First-principles data

| crystal | symmetry | functional | calculated band gap Eg [eV] | experiment |
|---|---|---|---|---|
| rock-salt MgSe | Fm-3m | PBEsol | 1.78 | MgSe (zinc blende, F-43m): band gap = 4.05 eV (300 K) |